Calculated properties

When orthorhombic Ca₄SbNSe (No. 63) is calculated with r2SCAN+rVV10, the Sb 5s electron count per atom (filled states) is 1.7, the occupied Sb 5s band centre relative to the VBM is -8.45 eV, the Sb 5p electron count per atom (filled states) is 5.0, the occupied Sb 5p band centre relative to the VBM is -1.46 eV, the N 2p electron count per atom (filled states) is 4.9 and the occupied N 2p band centre relative to the VBM is -1.53 eV.

When monoclinic KAl(SO₄)₂ (No. 12) is calculated with r²SCAN, the K 3p electron count per atom (filled states) is 6.0, the occupied K 3p band centre relative to the VBM is -10.68 eV, the Al 3p electron count per atom (filled states) is 0.8, the occupied Al 3p band centre relative to the VBM is -7.06 eV, the S 3p electron count per atom (filled states) is 1.2 and the occupied S 3p band centre relative to the VBM is -6.43 eV.

When monoclinic NbIr₂Te₆ (No. 12) is calculated with r2SCAN+rVV10, the Ir 5d electron count per atom (filled states) is 8.1, the centroid of the occupied Ir 5d PDOS (E_F = 0) is -3.07 eV, the Nb 4d electron count per atom (filled states) is 4.4, the centroid of the occupied Nb 4d PDOS (E_F = 0) is -2.45 eV, the Te 5s electron count per atom (filled states) is 1.8 and the centroid of the occupied Te 5s PDOS (E_F = 0) is -11.85 eV.

We ran r²SCAN on cubic Pd₂CuGa (No. 225) and found that its Pd 4d electron count per atom (filled states) is 9.4, its centroid of the occupied Pd 4d PDOS (E_F = 0) is -3.51 eV, its Cu 3d electron count per atom (filled states) is 9.8, its centroid of the occupied Cu 3d PDOS (E_F = 0) is -2.60 eV, its Ga 4s electron count per atom (filled states) is 1.2 and its centroid of the occupied Ga 4s PDOS (E_F = 0) is -7.38 eV.

We ran r2SCAN+rVV10 on cubic Fr₂TmAgCl₆ (No. 225) and found that its Ag 4d electron count per atom (filled states) is 9.9, its occupied Ag 4d band centre relative to the VBM is -1.43 eV, its Tm 5d electron count per atom (filled states) is 1.8, its Cl 3p electron count per atom (filled states) is 5.6 and its occupied Cl 3p band centre relative to the VBM is -2.16 eV.

When monoclinic Mn₅SnCl₁₂ (No. 12) is calculated with r2SCAN+U+rVV10, the Mn 3d electron count per atom (filled states) is 5.2, the occupied Mn 3d band centre relative to the VBM is -3.38 eV, the Sn 5s electron count per atom (filled states) is 2.0, the occupied Sn 5s band centre relative to the VBM is -4.49 eV, the Sn 5p electron count per atom (filled states) is 1.4 and the Cl 3p electron count per atom (filled states) is 5.6.

When monoclinic Rb₂HgTcCl₆ (No. 12) is calculated with r2SCAN+rVV10, the Cl 3p electron count per atom (filled states) is 5.5 and the occupied Cl 3p band centre relative to the VBM is -2.40 eV.

When hexagonal Y₃NiIr₂In₃ (No. 189) is calculated with r²SCAN, the Y 4d electron count per atom (filled states) is 2.1, the centroid of the occupied Y 4d PDOS (E_F = 0) is -2.53 eV, the Ni 3d electron count per atom (filled states) is 8.9, the centroid of the occupied Ni 3d PDOS (E_F = 0) is -1.66 eV, the Ir 5d electron count per atom (filled states) is 8.2 and the centroid of the occupied Ir 5d PDOS (E_F = 0) is -2.34 eV.

When C9H19Cl2N3O5Pt (P-1) is calculated with r2SCAN+rVV10, the N 2p electron count per atom (filled states) is 3.8, the occupied N 2p band centre relative to the VBM is -5.72 eV, the H 1s electron count per atom (filled states) is 0.6, the occupied H 1s band centre relative to the VBM is -5.29 eV, the Pt 5d electron count per atom (filled states) is 7.9 and the occupied Pt 5d band centre relative to the VBM is -3.34 eV.

We ran r2SCAN+rVV10 on triclinic C₂H₉ClFeN₃O₃S (No. 2) and found that its Fe 3d electron count per atom (filled states) is 6.5, its occupied Fe 3d band centre relative to the VBM is -1.75 eV, its C 2p electron count per atom (filled states) is 2.9, its occupied C 2p band centre relative to the VBM is -5.79 eV, its O 2p electron count per atom (filled states) is 4.3 and its occupied O 2p band centre relative to the VBM is -5.45 eV.

When orthorhombic C₉H₁₃NO₃S₂ (No. 31) is calculated with r2SCAN+rVV10, the N 2p electron count per atom (filled states) is 2.5, the occupied N 2p band centre relative to the VBM is -6.49 eV, the S 3p electron count per atom (filled states) is 2.9 and the occupied S 3p band centre relative to the VBM is -3.13 eV.

When tetragonal Cu₂AgZn₂ (No. 127) is calculated with r²SCAN, the Cu 3d electron count per atom (filled states) is 9.8, the centroid of the occupied Cu 3d PDOS (E_F = 0) is -3.30 eV, the Ag 4d electron count per atom (filled states) is 9.9, the centroid of the occupied Ag 4d PDOS (E_F = 0) is -5.05 eV, the Zn 3d electron count per atom (filled states) is 10 and the centroid of the occupied Zn 3d PDOS (E_F = 0) is -7.66 eV.